DFT results

orthorhombic CsMnO4 (#62) by r2SCAN → per-atom electron population of the occupied Cs(5p) states 5.9, normalized first moment of the occupied Cs 5p projected density of states about the VBM -5.08 eV, per-atom electron population of the occupied Mn(3d) states 4.7, normalized first moment of the occupied Mn 3d projected density of states about the VBM -3.91 eV, per-atom electron population of the occupied O(2p) states 4.6, normalized first moment of the occupied O 2p projected density of states about the VBM -1.80 eV
Ni5Pt2GaSi2 (P4/mbm) by r2SCAN → electronic density of states at the Fermi level N(E_F) 0.42 per eV per atom
tetragonal Ta2Ni2Ru (#127) by r2SCAN → absorption cross section per particle volume (C_abs/V) for a small sphere immersed in water, 400 to 700 nm 8.3 μm²/μm³, absorption cross section per particle volume (C_abs/V) for a small sphere immersed in water, 700 to 1350 nm 4.7 μm²/μm³
tetragonal LaYGa6 (#123) by r2SCAN → average Bader volume of La 21.2 Å^3, average Bader volume of Y 15.6 Å^3, average Bader volume of Ga 21.3 Å^3
monoclinic Ca2AsBr (#15) by r2SCAN+rVV10 shifted to the HSE06 gap → refractive index n (λ → ∞) 2.39, optical permittivity ε_opt 5.70, 589 nm refractive index 2.67, birefringence in the long-wavelength limit 0.043, birefringence Δn at 589 nm 0.150, direct optical absorption onset E_onset at 1 μm⁻¹ 2.35 eV
cubic Ba4CuSb3O12 (#229) by r2SCAN → average volume per atom 14 Å³ per atom
orthorhombic BaAg2AuIn (#44) by r2SCAN → heat of formation -0.4 eV/atom
orthorhombic HfNb3C4 (#65) by r2SCAN → bare Drude plasma energy 5.92 eV, lowest plasmon energy 17.94 eV, plasmonic figure of merit −ε′/ε″ at 633 nm 0.09, solar absorptivity of the opaque material 43 %, daylight transmission at 10 nm thickness 45 %, hyperbolic bandwidth 0.00 eV